Computed values

| formula | system | theory | remark | result |
|---|---|---|---|---|
| splitting of surface-bound AlH2(Me-amd) into AlH2 and Me-amd adsorbates on the (111) face of iridium | Me-amd: N,N'-dimethylacetamidinate | optB88-vdW//rev-vdW-DF2 | this method puts whole depositions too far uphill; a bond is so stretched that an adsorbate may be little more than its pieces | Δ_rE for separately adsorbed species 0.44 eV |
| amorphous SiO2 surface with an OH density of 4.1 nm⁻² | reaction [C5H13O2Si]* + Mo(cht)(CO)3 → [C5H13O2Si]Mo(cht)(CO)2* + CO (Mo(cht)(CO)3 = tricarbonyl(cycloheptatriene)molybdenum) at a full inhibitor layer of trimethoxy(propyl)silane (bound by Si(nPr)(OMe)3 + H* → SiC5H13O2* + CH4O; 2.8 per nm²), less one molecule per cell,, 1.45 nm² cell | optB88-vdW//r²SCAN+rVV10 | not checked against measurements; one patch of a glass that a learned potential made; the slab has a lower form | reaction energy from the separated reactants to the adsorbed products 0.47 eV; E(separated products) − E(separated reactants) 0.64 eV |
| reaction Me-amd* → CH3NC(CH3)NCH2* + H* on Al-terminated θ-CuAl2(001) | Me-amd: N,N'-dimethylacetamidinate | rev-vdW-DF2 | not checked against measurements | Δ_rE for separately adsorbed species 0.19 eV |
| the reaction SiH2I* → SiHI* + H* on Si-terminated TiSi(210) (axes b < c < a) | - | r²SCAN+rVV10//rev-vdW-DF2 | not checked against measurements | Δ_rE for separately adsorbed species 0.10 eV |
| clean Ge(001)-2×1 | reaction 2 P (top layer) → P2(g) + a dimer vacancy (desorption of a group V dimer) at the two atoms of one dimer (bare P and bare P), 2.56 nm² cell | rev-vdW-DF2//r²SCAN+rVV10 | not checked against measurements | energy change of reaction, final state = separated products 3.42 eV |
| the reaction COOH* → CO2* + H* on Si-terminated NbSi2(10-12) | - | optB88-vdW//rev-vdW-DF2 | not checked against measurements; the surface itself rearranges | Δ_rE for separately adsorbed species -0.36 eV |
| the reaction RhCl3* + Si* → RhCl2* + SiCl* on Rh(111) | - | r²SCAN+rVV10//rev-vdW-DF2 | this method puts whole depositions too far uphill; the slab's lower magnetic state isn't used | Δ_rE for separately adsorbed species -0.41 eV |
| H-loss step CHNH* → HCN* + H* on the ScSi(010) slab (Sc/Si-terminated, bulk cell edges c < a < b) | - | r²SCAN+rVV10//rev-vdW-DF2 | not checked against measurements | Δ_rE for separately adsorbed species 0.05 eV |
| elementary step cyclo[CH(SiI)CHCHCHCH]* → cyclo[CH(Si)CHCHCHCH]* + I* over Si-terminated IrSi(011) (lattice parameters b < a < c) | - | r²SCAN+rVV10//rev-vdW-DF2 | not checked against measurements | Δ_rE for separately adsorbed species 0.41 eV |
| BHN(CH3)2* dissociation to BN(CH3)2* + H* at the (110) surface of molybdenum | - | rev-vdW-DF2 | not checked against measurements | Δ_rE for separately adsorbed species -0.05 eV |
| CH3NC(CH3)NCH* dissociation to CH3NC(CH3)NC* + H* at the (0001) surface of ruthenium | - | rev-vdW-DF2 | not checked against measurements | Δ_rE for separately adsorbed species -0.12 eV |
| SiF2N(CH3)2* → N(CH3)2* + SiF2* on Si-terminated PtSi(011) (b < a < c) | - | rev-vdW-DF2 | not checked against measurements | Δ_rE for separately adsorbed species 0.23 eV |
| otherwise hydrogen-covered silicon (001)-(2×1) surface | reaction SiH2(g) → SiH2* (addition to dangling bonds; the Si atom bridges the two sites) at the two atoms of one dimer (bare Ge and bare Ge), 2.36 nm² cell | ωB97M-V//r²SCAN+rVV10 | not checked against measurements; a structure isn't fully relaxed; other bonds change too; the product isn't quite the equation's | reaction energy relative to the separated reactants -2.39 eV |
| amorphous Si3N4 surface with 4.3 NH2 nm⁻² and 4.3 NH nm⁻² | reaction [C2F3O2]* + Ru(tmm)(CO)3 → [C2F3O2]Ru(tmm)(CO)2* + CO (Ru(tmm)(CO)3 = tricarbonyl(trimethylenemethane)ruthenium) at a full inhibitor layer of CF3COOH (bound by CF3COOH + NH2* → C2O2F3* + NH3; 3.4 per nm²), less one molecule per cell,, 1.16 nm² cell | optB88-vdW//r²SCAN+rVV10 | not checked against measurements; its edge-sharing tetrahedra may be unusually reactive; one patch of a glass that a learned potential made; the slab has a lower form | reaction energy from the separated reactants to the adsorbed products 0.74 eV |
| NH2NH* dissociation to NHNH* + H* at the (111) surface of copper | - | rev-vdW-DF2 | not checked against measurements | Δ_rE for separately adsorbed species 0.73 eV |
| CH3NH(ads) → CH3(ads) + NH(ads) on RuAl(100) with Al termination | - | rev-vdW-DF2 | not checked against measurements | Δ_rE for separately adsorbed species 0.02 eV |
| bare TiN(100) slab | reaction Hf(NEtMe)4 → C12H31HfN4* + H* (by C-H scission, on the surface's metal atoms; Hf(NEtMe)4 = tetrakis(ethylmethylamido)hafnium), 1.16 nm² cell | rev-vdW-DF2//r²SCAN+rVV10 | not checked against measurements | reaction energy from the separated reactants to the adsorbed products -1.71 eV |
| CHNHCHC* dissociation to CCHNHC* + H* at the (111) surface of nickel | - | r²SCAN+rVV10//rev-vdW-DF2 | not checked against measurements | Δ_rE for separately adsorbed species -0.31 eV |
| surface reaction CNH_ads → CN_ads + H_ads on Al3Sc(111), Al/Sc termination | - | RPBE//rev-vdW-DF2 | not checked against measurements; the surface itself rearranges | Δ_rE for separately adsorbed species -0.36 eV |
| Ti(0001) with 3.4 F/nm² on the terrace | etch step *TiF2 + *F → TiF3(g) (the Ti is an adatom, and takes F from the terrace), 1.19 nm² cell | rev-vdW-DF2//r²SCAN+rVV10 | not checked against measurements; its electronic state is in doubt; r2SCAN+rVV10's magnetism here may be an artefact | reaction energy to the adsorbed products, before desorption 0.61 eV; reaction energy, final state the adsorbed product in its most stable form found 0.36 eV |
| amorphous Al2O3 surface with an OH density of 7.2 nm⁻² | reaction MoCl5 → MoCl4* + Cl* at a full inhibitor layer of butylphosphonic acid (bound by BuPO3H2 + OH* → PC4H10O3* + H2O; 5.4 per nm²), less one molecule per cell,, 1.11 nm² cell | rev-vdW-DF2//r²SCAN+rVV10 | not checked against measurements; a surface atom is drawn up, over an unknown barrier; one patch of a glass that a learned potential made; the reference layer relaxed to a lower form; the slab has a lower form | reaction energy from the separated reactants to the adsorbed products -0.78 eV |
| H-terminated GaN(0001) apart from the reaction site | reaction CH3* + H* → CH4(g) (recombinative desorption) at two neighbouring top atoms (In-CH3 and Ga-H), H on three top atoms in four, 1.05 nm² cell | rev-vdW-DF2//r²SCAN+rVV10 | not checked against measurements | energy change of reaction, final state = separated products 0.93 eV; reaction energy to the adsorbed products, before desorption 0.72 eV; E_des (product) 0.21 eV |
| the reaction MoBr2* → MoBr* + Br* on Si-terminated Mo3Si(110) | - | RPBE//rev-vdW-DF2 | this method puts whole depositions too far uphill | Δ_rE for separately adsorbed species 0.06 eV |
| SiH2F_ads → SiH2_ads + F_ads on silicon-terminated tetragonal WSi2(112) | - | RPBE//rev-vdW-DF2 | not checked against measurements | Δ_rE for separately adsorbed species -0.36 eV |
| hydroxylated monoclinic ZrO2(-111) with 4.5 bridging OH nm⁻² | reaction O-H* + Ru(tmm)(CO)3 → O-Ru(CO)3(tmm·H)* (Ru(tmm)(CO)3 = tricarbonyl(trimethylenemethane)ruthenium) at a full inhibitor layer of butanethiol (bound by BuSH + OH* → C4H9S* + H2O; 3.0 per nm²), less one molecule per cell,, 1.33 nm² cell | r²SCAN+rVV10 | not checked against measurements; other bonds change too | reaction energy from the separated reactants to the adsorbed products -0.26 eV |
| amorphous TiO2 with 4.1 OH per nm² | reaction O-H* + Ti(NMe2)4 → O-Ti(NMe2)3* + HNMe2 (Ti(NMe2)4 = tetrakis(dimethylamido)titanium) at a full inhibitor layer of acetic acid (bound by AcOH + OH* → C2H3O2* + H2O; 4.1 per nm²), less one molecule per cell,, 1.46 nm² cell | r²SCAN+rVV10 | not checked against measurements; one patch of a glass that a learned potential made | reaction energy from the separated reactants to the adsorbed products -2.23 eV; E(separated products) − E(separated reactants) -1.66 eV |
| the reaction Co(iPr-dad)2* → Co(CH3CH(CH3)NCHCNCH(CH3)CH3)(iPr-dad)* + H* on Si-terminated CoSi2(111) | iPr-dad: 1,4-diisopropyl-1,4-diazabutadiene | RPBE//rev-vdW-DF2 | this method puts whole depositions too far uphill; close to its periodic image, so may depend on the cell's size | Δ_rE for separately adsorbed species -1.15 eV |
| the reaction SiCl2CH3* → SiClCH3* + Cl* on Ru/Si-terminated CsCl-type RuSi(110) | - | r²SCAN+rVV10//rev-vdW-DF2 | not checked against measurements | Δ_rE for separately adsorbed species 0.57 eV |
| Ta(CH3O)3N* → Ta(CH3O)3* + N* on ε-TaN(10-11) (N-terminated) | - | optB88-vdW//rev-vdW-DF2 | this method puts whole depositions too far uphill | Δ_rE for separately adsorbed species 0.75 eV |
| the reaction Ir(CH3CH(CH2)CH3)(CO)3* + H* → Ir(CO)3* + CH3CH(CH3)CH3* on Al/Ir-terminated IrAl(110) | - | optB88-vdW//rev-vdW-DF2 | this method puts whole depositions too far uphill | Δ_rE for separately adsorbed species -0.24 eV |
| reaction Mo((CH3)3CN)(NH)* → Mo((CH3)3CN)* + NH* on Mo/N-terminated β-Mo2N(001) | - | rev-vdW-DF2 | this method puts whole depositions too far uphill; the program warned about an electronic state | Δ_rE for separately adsorbed species 0.88 eV |
| Nb(110) with 3.3 Cl per nm² on its terrace | etch step *NbOCl2 + *Cl → NbOCl3(g) (the Nb is an adatom, and takes Cl from the terrace), 1.23 nm² cell | r²SCAN+rVV10 | not checked against measurements; the initial surface has a lower form | reaction energy with the separated products as the final state 5.31 eV; reaction energy to the adsorbed products, before desorption 0.37 eV; reaction energy, final state the adsorbed product in its most stable form found -0.18 eV |